1. amorphous InGaO_x (In/Ga = 1/1), Ga atom (bonded to 4 O; 2.77 Å from the defect) at an O vacancy with one H 2.1 Å away (charge -1; as H on metal; the missing O was bonded to 3 Ga; the metals nearest to the vacant site are Ga at 1.7 Å, In at 1.7 Å, Ga at 2.7 Å, Ga at 3.3 Å and Ga at 3.4 Å): r2SCAN meta-GGA (remark: not checked against measurements; a learned potential made the glass; metals trap two of the electrons, and in HSE06 such forms are almost never as stable as charge +1; includes a lasting rearrangement of the glass; without the cell's charged background, about 0.2 eV higher per unit of positive charge; with the core hole its sign may differ) initial-state contribution to the Ga 1s binding energy shift from the average over Ga atoms in the defect-free film 0.21 eV, change in the atom's initial-state Ga 1s binding energy on introducing the defect -0.10 eV
2. amorphous GaZnO_x (Ga/Zn = 2/1), Ga atom (bonded to 5 O; 3.84 Å from the defect) at interstitial H (charge -1; as H on metal; nearest metals Ga at 1.6 Å, Zn at 2.1 Å, Ga at 2.3 Å, Ga at 2.9 Å and Ga at 3.1 Å): r2SCAN meta-GGA (remark: not checked against measurements; a learned potential made the glass; usually not the lowest form at this charge; includes a lasting rearrangement of the glass; without the cell's charged background, about 0.2 eV higher per unit of positive charge; with the core hole its sign may differ) initial-state contribution to the Ga 1s binding energy shift from the average over Ga atoms in the defect-free film 0.01 eV, change in the atom's initial-state Ga 1s binding energy on introducing the defect 0.10 eV
3. amorphous InGaO_x (In/Ga = 1/5), Ga atom (bonded to 5 O; 2.33 Å from the defect) at an O vacancy (charge 0; the missing O was bonded to 4 Ga; nearest metals Ga at 1.5 Å, Ga at 2.0 Å, Ga at 2.3 Å, Ga at 2.4 Å and Ga at 3.3 Å): r2SCAN meta-GGA (remark: not checked against measurements; a learned potential made the glass; with the core hole its sign may differ) initial-state contribution to the Ga 1s binding energy shift from the average over Ga atoms in the defect-free film 0.11 eV, change in the atom's initial-state Ga 1s binding energy on introducing the defect 0.16 eV
4. amorphous InGaO_x (In/Ga = 1/2), Ga atom (bonded to 5 O; 2.08 Å from the defect) at an O vacancy (charge 0; the missing O was bonded to 2 In and 2 Ga; nearest metals In at 1.8 Å, Ga at 2.1 Å, Ga at 2.1 Å, In at 2.6 Å and Ga at 3.3 Å): r2SCAN meta-GGA (remark: not checked against measurements; a learned potential made the glass; with the core hole its sign may differ) initial-state contribution to the Ga 1s binding energy shift from the average over Ga atoms in the defect-free film 0.47 eV, change in the atom's initial-state Ga 1s binding energy on introducing the defect 0.45 eV
5. amorphous indium gallium zinc oxide with an atomic ratio of In:Ga:Zn = 2:1:3, Ga atom (bonded to 4 O; 2.90 Å from the defect) at an O vacancy holding two H (charge 0; as two H on metals; the missing O was bonded to 2 In and 2 Zn; nearest metals In at 2.2 Å, In at 2.2 Å, Zn at 2.4 Å, Zn at 3.1 Å and Zn at 3.1 Å): r2SCAN meta-GGA (remark: not checked against measurements; a learned potential made the glass; with the core hole its sign may differ) initial-state contribution to the Ga 1s binding energy shift from the average over Ga atoms in the defect-free film 0.28 eV, change in the atom's initial-state Ga 1s binding energy on introducing the defect -0.04 eV
6. amorphous GaZnO_x (Ga/Zn = 1/5), Ga atom (bonded to 4 O; 2.98 Å from the defect) (the higher in shift of 2 such) at interstitial H (charge -1; as H on metal; nearest metals Zn at 1.6 Å, Zn at 1.7 Å, Zn at 2.7 Å, Zn at 2.9 Å and Zn at 3.0 Å): r2SCAN meta-GGA (remark: not checked against measurements; a learned potential made the glass; usually not the lowest form at this charge; includes a lasting rearrangement of the glass; without the cell's charged background, about 0.2 eV higher per unit of positive charge; with the core hole its sign may differ) initial-state contribution to the Ga 1s binding energy shift from the average over Ga atoms in the defect-free film 0.28 eV, change in the atom's initial-state Ga 1s binding energy on introducing the defect 0.09 eV
7. amorphous GaZnO_x (Ga/Zn = 5/1), Ga atom (neighbours O at 1.94, 1.95, 2.06 and 2.12 Å; H at 1.53 Å; nearest metal Ga at 3.06 Å; 1.53 Å from the defect) at an O vacancy holding two H (charge 0; as two H on metals; the missing O was bonded to 3 Ga; nearest metals Ga at 1.9 Å, Ga at 2.1 Å, Ga at 2.6 Å, Ga at 3.0 Å and Ga at 3.4 Å): r2SCAN meta-GGA (remark: not checked against measurements; a learned potential made the glass; with the core hole its sign may differ) initial-state contribution to the Ga 1s binding energy shift from the average over Ga atoms in the defect-free film -0.40 eV, change in the atom's initial-state Ga 1s binding energy on introducing the defect -0.63 eV
8. amorphous In-Ga-Zn oxide (In:Ga:Zn = 2:3:1), Ga atom (with a share of the trapped electrons; neighbours O at 1.88, 1.91 and 1.96 Å; nearest metal In at 2.65 Å; 3.05 Å from the defect) at interstitial H (charge -1; as a hydroxyl; nearest metals Ga at 2.4 Å, Zn at 2.6 Å, In at 2.8 Å, Ga at 3.0 Å and Ga at 3.1 Å): r2SCAN meta-GGA (remark: not checked against measurements; a learned potential made the glass; metals trap two of the electrons, and in HSE06 such forms are almost never as stable as charge +1; includes a lasting rearrangement of the glass; without the cell's charged background, about 0.2 eV higher per unit of positive charge; with the core hole its sign may differ) initial-state contribution to the Ga 1s binding energy shift from the average over Ga atoms in the defect-free film 0.16 eV, change in the atom's initial-state Ga 1s binding energy on introducing the defect 0.49 eV
9. Ga2O3 (amorphous), Ga atom (bonded to 4 O; 3.11 Å from the defect) at an O vacancy (charge +2; the missing O was bonded to 4 Ga; nearest metals Ga at 2.1 Å, Ga at 2.1 Å, Ga at 2.3 Å, Ga at 2.4 Å and Ga at 3.1 Å): r2SCAN meta-GGA (remark: not checked against measurements; a learned potential made the glass; without the cell's charged background, about 0.2 eV higher per unit of positive charge; with the core hole its sign may differ) initial-state contribution to the Ga 1s binding energy shift from the average over Ga atoms in the defect-free film 0.73 eV, change in the atom's initial-state Ga 1s binding energy on introducing the defect 0.59 eV
10. low-density non-crystalline InGaZnO4 (mass density 5.53 g/cm³), Ga atom (bonded to 4 O; 3.18 Å from the defect) at an O vacancy (charge +2; the missing O was bonded to 1 In, 1 Ga and 2 Zn; nearest metals Zn at 1.5 Å, Ga at 2.3 Å, In at 2.4 Å, Ga at 3.2 Å and Zn at 3.3 Å): r2SCAN meta-GGA (remark: not checked against measurements; a learned potential made the glass; without the cell's charged background, about 0.2 eV higher per unit of positive charge; with the core hole its sign may differ) initial-state contribution to the Ga 1s binding energy shift from the average over Ga atoms in the defect-free film 0.17 eV, change in the atom's initial-state Ga 1s binding energy on introducing the defect 0.28 eV
11. amorphous indium gallium zinc oxide with an atomic ratio of In:Ga:Zn = 1:1:4, Ga atom (bonded to 4 O; 3.00 Å from the defect) at interstitial H (charge -1; as H on metal; nearest metals Zn at 1.6 Å, Ga at 2.2 Å, Ga at 2.6 Å, Ga at 3.0 Å and Zn at 3.1 Å): r2SCAN meta-GGA (remark: not checked against measurements; a learned potential made the glass; usually not the lowest form at this charge; includes a lasting rearrangement of the glass; without the cell's charged background, about 0.2 eV higher per unit of positive charge; with the core hole its sign may differ) initial-state contribution to the Ga 1s binding energy shift from the average over Ga atoms in the defect-free film 0.04 eV, change in the atom's initial-state Ga 1s binding energy on introducing the defect -0.15 eV
12. amorphous indium gallium zinc oxide with an atomic ratio of In:Ga:Zn = 1:4:1, Ga atom (with a share of the trapped electrons; neighbours O at 1.89, 1.95 and 1.95 Å; nearest metal Ga at 2.59 Å; 1.56 Å from the defect) at an O vacancy (charge 0; the missing O was bonded to 2 Ga and 1 Zn; nearest metals Ga at 1.5 Å, Ga at 1.6 Å, Zn at 2.2 Å, Zn at 3.6 Å and Zn at 3.6 Å): r2SCAN meta-GGA (remark: not checked against measurements; a learned potential made the glass; with the core hole its sign may differ) initial-state contribution to the Ga 1s binding energy shift from the average over Ga atoms in the defect-free film 0.42 eV, change in the atom's initial-state Ga 1s binding energy on introducing the defect 0.30 eV